{"formula": "ordered Sn0.5Ge0.5SSe", "sg": "No. 6", "case": "under uniaxial strain of +2.4% in the [001] direction", "xc": "PBE+D3(BJ)", "strain energy [meV/atom]": 4.232, "tension-positive uniaxial stress [GPa]": 2.491}
{"formula": "ordered Sn0.5Si0.5O2", "sg": "No. 65", "case": "biaxial ε_∥ = -0.5%, (010) plane", "xc": "rigid-ion Morse (force field)", "strain energy [meV/atom]": 1.109, "direction-averaged in-plane stress σ_ip (positive for tension) [GPa]": -3.553}
{"formula": "Cd3Se2Te", "sg": "No. 36", "case": "biaxial ε_∥ = -2%, (010) plane", "xc": "DFT (PBEsol)", "strain energy [meV/atom]": 6.628, "direction-averaged in-plane stress σ_ip (positive for tension) [GPa]": -1.651}
{"formula": "ordered Hg0.25Mg0.75S0.5Se0.5", "sg": "No. 156", "case": "biaxial ε_∥ = -1%, (11-20) plane", "xc": "TPSS", "strain energy [meV/atom]": 1.135, "direction-averaged in-plane stress σ_ip (positive for tension) [GPa]": -0.687}
{"formula": "rock-salt NbC", "sg": "Fm-3m", "case": "+0.8% biaxial strain in the (001) plane", "xc": "PET-MAD-S 1.6 (machine-learned potential)", "strain energy [meV/atom]": 2.222, "direction-averaged in-plane stress σ_ip (positive for tension) [GPa]": 4.048}
{"formula": "Co2Pd", "sg": "No. 71", "case": "biaxial ε_∥ = -3%, (001) plane", "xc": "SevenNet-0 (machine-learned potential)", "remark": "doubtful: it relaxed to a cell whose proportions differ from the given one's by over 8%", "strain energy [meV/atom]": 16.84, "direction-averaged in-plane stress σ_ip (positive for tension) [GPa]": -6.979}
{"formula": "TlSe-type In0.5Ga0.5Se", "sg": "No. 140", "case": "(100) plane strained biaxially by -4.5%, remaining dimensions unchanged", "xc": "PET-OMAD-S (machine-learned potential)", "strain energy [meV/atom]": 30.12, "direction-averaged in-plane stress σ_ip (positive for tension) [GPa]": -4.963}
{"formula": "zirconium disulfide", "case": "nanosheet, uniaxial Δa/a_0 = -0.75%, with a the shortest lattice vector", "xc": "WC", "strain energy [meV/atom]": 0.649, "uniaxial stress (tension positive) [N/m]": -0.585}
{"formula": "GdLaPd4", "sg": "No. 216", "case": "biaxial ε_∥ = -1%, (001) plane", "xc": "PET-OMat-S (machine-learned potential)", "strain energy [meV/atom]": 1.439, "direction-averaged in-plane stress σ_ip (positive for tension) [GPa]": -1.195}
{"formula": "VWS2Se2", "case": "nanosheet, uniaxial strain of +2% in the sheet plane, transverse to the shortest primitive vector", "xc": "PET-MAD-S 1.6 (machine-learned potential)", "strain energy [meV/atom]": 3.599, "uniaxial stress (tension positive) [N/m]": 1.872}
{"formula": "Ge3Sb2S3Te3", "sg": "No. 8", "case": "biaxial ε_∥ = +0.75%, (100) plane", "xc": "DFT (r2SCAN)", "strain energy [meV/atom]": 0.529, "direction-averaged in-plane stress σ_ip (positive for tension) [GPa]": 0.457}
{"formula": "VSnSe4", "case": "nanosheet, biaxial strain ε_∥ = +0.8%", "xc": "DFT (PBEsol)", "strain energy [meV/atom]": 0.908, "mean in-plane stress (σ_xx + σ_yy)/2 (negative in compression) [N/m]": 0.595}